At the PBEsol+DMFT level, Pd5ZnBi (P4/mmm) (+1% biaxial strain in the (001) plane) shows a largest paramagnetic-state d-shell local moment at long times of 0.016 Bohr magnetons, a max. d-shell μ_inst of 0.606 Bohr magnetons and a QP mass enhancement of 1.024.
According to PBEsol+DMFT, monoclinic O7Si2Ti2 (C2/m) has a largest paramagnetic-state d-shell local moment at long times of 0.955 Bohr magnetons and a max. d-shell μ_inst of 1.308 Bohr magnetons.